Simulation summary

Na2Bi4O7 (space group C2/c), (10-1) surface by r2SCAN -> surface energy σ 0.3 J/m2
ZrRuZn4 (space group F-43m) by ab initio molecular dynamics (r²SCAN, at a learned potential's melting point) -> volume per atom of the crystalline phase at the predicted melting temperature (DFT-MD) 15.24 Å³ per atom
orthorhombic MnPt4 (1 5 1) surface (space group Cmmm, orthorhombic) by r2SCAN -> WF 5.3 eV
GaGe2Sb (space group I-42d) by r²SCAN+rVV10 -> formation energy 0.0 eV per atom
orthorhombic TiFe6Al6 (space group Immm, orthorhombic) by r2SCAN -> crystal density 5.19 g/cm^3, energy above the lowest-energy combination of other phases -1 meV/atom, cohesive energy 4.47 eV per atom, Fermi-level density of states 0.36 per eV per atom
Fe5SiO8 (space group R3m) by r²SCAN+U -> formation energy -1.9 eV per atom
orthorhombic Mn3Pt5 (space group Cmmm, orthorhombic) by r2SCAN -> formation energy -0.6 eV per atom
Hf2Zn (space group I4/mmm) by r2SCAN -> crystal density 11.98 g/cm^3, energy above the lowest-energy combination of other phases -14 meV/atom, cohesive energy 4.93 eV per atom, Fermi-level density of states 0.67 per eV per atom